Cl_O in a-InGaZnO$_{4}$, charge +1, as a chloride ion, with Cl bonded to In at 2.48 Å, Zn at 2.51 Å, In at 2.59 Å; r2SCAN (remark: a learned potential made the glass); maximum harmonic wavenumber ν̃_max of the defect atoms, host held fixed 278 cm⁻¹; Bader charge q$_{Bader}$ of that Cl -0.60 e